With DFT (r2SCAN), we obtain for tetragonal Li4MgS5Zn2 in #115 a calculated band gap of 3.13 eV.

With hybrid DFT (HSE06), we obtain for double perovskite Ca3O6Te a calculated band gap of 5.58 eV.

With DFT (r2SCAN), we obtain for hexagonal GaTe2Ti in #194 a calculated band gap of 0.00 eV.

Calculations on orthorhombic BiHf6N2 in #20 with DFT (r2SCAN) yield a calculated band gap of 0.00 eV.

With hybrid DFT (HSE06), we obtain for Ba5(BO3)3Br in Pnma a calculated band gap of 5.59 eV.

With hybrid DFT (HSE06), we obtain for cubic Ge3H6O4RuSr12 in #204 a calculated band gap of 0.95 eV.

With hybrid DFT (HSE06), we obtain for trigonal IrPt2RbSe6 in #162 a calculated band gap of 1.87 eV.

Calculations on triclinic Al11Cu12S12Te12Tl in #1 with B3LYP yield a calculated band gap of 1.12 eV.